DFT results

When neutral molybdenum on the aluminum site (Mo_Al) in MoNi6Al (P4/mmm, No. 123) (32-atom cell) is calculated with PBEsol, the near-Fermi-level density of states (DOS, window half-width ≈ 0.4 eV) is 0.980 states/eV per atom.
When Lu substituting for Sc in Sc2NiAl8 (P4/mmm) (1 in 8) is calculated with r2SCAN, the near-Fermi-level density of states (DOS, window half-width ≈ 0.4 eV) is 0.301 states/eV per atom.
We ran HSE06 on a neutral molybdenum vacancy (Vac_Mo) in ordered V3W0.5Mo0.5 (Amm2, No. 38) (32-atom cell) and found that its near-Fermi-level density of states (DOS, window half-width ≈ 0.4 eV) is 1.003 states/eV per atom.
When neutral titanium on the niobium site (Ti_Nb) in Ti3Nb2Al2C3 (R-3m, No. 166) (40-atom cell) is calculated with r2SCAN, the near-Fermi-level density of states (DOS, window half-width ≈ 0.4 eV) is 0.345 states/eV per atom.
When Zr3Ir4 (R-3, No. 148) is calculated with r2SCAN, the near-Fermi-level density of states (DOS, window half-width ≈ 0.4 eV) is 0.566 states/eV per atom.
We ran rev-vdW-DF2 on Rh2PtSn (P4/mmm, No. 123) and found that its near-Fermi-level density of states (DOS, window half-width ≈ 0.4 eV) is 0.854 states/eV per atom.
When Sc2InSe (P63/mmc) is calculated with r2SCAN+rVV10, the near-Fermi-level density of states (DOS, window half-width ≈ 0.4 eV) is 0.555 states/eV per atom.
When a scandium atom occupying a ruthenium lattice site (Sc_Ru) in layered perovskite distrontium ruthenate (I4/mmm, No. 139) (1 in 5) is calculated with r2SCAN, the near-Fermi-level density of states (DOS, window half-width ≈ 0.4 eV) is 0.418 states/eV per atom.
We ran OFR2 on a niobium atom occupying a titanium lattice site (Nb_Ti) in TiMoMn4 (F-43m, No. 216) (1 in 4) and found that its near-Fermi-level density of states (DOS, window half-width ≈ 0.4 eV) is 1.396 states/eV per atom.
We ran r2SCAN+rVV10 on neutral tellurium on the platinum site (Te_Pt) (site 3 of 3) in TaPt3Se6Te2 (P3m1, No. 156) (36-atom cell) and found that its near-Fermi-level density of states (DOS, window half-width ≈ 0.4 eV) is 0.357 states/eV per atom.
When a neutral Mn-on-Ge antisite in Mn6BGe2 (P31m) (27-atom cell) is calculated with LDA, the near-Fermi-level density of states (DOS, window half-width ≈ 0.4 eV) is 0.923 states/eV per atom, the spin polarisation near the Fermi level is 0.34 %, the M_tot per cell is 52.97 μB and the max. atomic spin moment ms is 3.228 μB.
We ran TM on an iodine atom occupying a tellurium lattice site (I_Te) (site 3 of 4) in HfSnTe4 (P3m1, No. 156) (1 in 16) and found that its near-Fermi-level density of states (DOS, window half-width ≈ 0.4 eV) is 0.373 states/eV per atom.
When a neutral Se vacancy in TaNb4Se2S2 (C2/m) (27-atom cell) is calculated with r2SCAN+SOC, the near-Fermi-level density of states (DOS, window half-width ≈ 0.4 eV) is 0.544 states/eV per atom.
We ran PBEsol on Y2FeC2 (C2/m, No. 12) and found that its near-Fermi-level density of states (DOS, window half-width ≈ 0.4 eV) is 0.629 states/eV per atom, its spin polarisation near the Fermi level is 7.64 % and its max. atomic spin moment ms is 0.602 μB.
When P substituting for As in Y4AsTe3 (Cmmm) (1 in 4) is calculated with HSE06, the near-Fermi-level density of states (DOS, window half-width ≈ 0.4 eV) is 0.362 states/eV per atom.
We ran vdW-DF2 on Co2Pd3Ni (Cm, No. 8) and found that its near-Fermi-level density of states (DOS, window half-width ≈ 0.4 eV) is 1.260 states/eV per atom, its spin polarisation near the Fermi level is -63.63 % and its max. atomic spin moment ms is 1.843 μB.
We ran r2SCAN+D3(BJ)-ATM on an antimony atom occupying a tellurium lattice site (Sb_Te) (next to 3 Re) in TaRe3S4Te4 (R3m, No. 160) (1 in 16) and found that its near-Fermi-level density of states (DOS, window half-width ≈ 0.4 eV) is 0.408 states/eV per atom.
We ran optB86b-vdW on a tin atom occupying a gallium lattice site (Sn_Ga) in Pt2NiGa (P4/mmm, No. 123) (1 in 8) and found that its near-Fermi-level density of states (DOS, window half-width ≈ 0.4 eV) is 0.765 states/eV per atom, its spin polarisation near the Fermi level is -16.25 % and its max. atomic spin moment ms is 0.410 μB.
When a neutral silicon vacancy (V_Si) (next to 3 Hf, 5 Si and 2 Ti) in Hf2Ti2GeSi7 (C2, No. 5) (24-atom cell) is calculated with HSE06, the near-Fermi-level density of states (DOS, window half-width ≈ 0.4 eV) is 0.346 states/eV per atom.
We ran r2SCAN on Sn substituting for Sb in Sc4AsSbBi2 (P2/m) (1 in 4) and found that its near-Fermi-level density of states (DOS, window half-width ≈ 0.4 eV) is 0.215 states/eV per atom.
When a neutral gallium vacancy (V_Ga) in MgLaCuGa (F-43m, No. 216) (32-atom cell) is calculated with PBEsol, the near-Fermi-level density of states (DOS, window half-width ≈ 0.4 eV) is 0.482 states/eV per atom.
We ran PBEsol on a neutral silicon vacancy (V_Si) (site 3 of 5) in ordered RuGe0.125Si0.875 (P4/mmm, No. 123) (32-atom cell) and found that its near-Fermi-level density of states (DOS, window half-width ≈ 0.4 eV) is 0.297 states/eV per atom.
When a neutral lanthanum vacancy (V_La) (site 1 of 2) in La2Pd2PAsO2 (P4mm, No. 99) (32-atom cell) is calculated with HSE06, the near-Fermi-level density of states (DOS, window half-width ≈ 0.4 eV) is 0.258 states/eV per atom.
When O substituting for F in KFeF3 (Pm-3m) (16.7% O) is calculated with r2SCAN, the near-Fermi-level density of states (DOS, window half-width ≈ 0.4 eV) is 0.258 states/eV per atom, the spin polarisation near the Fermi level is -99.62 % and the M_tot per cell is 9 μB.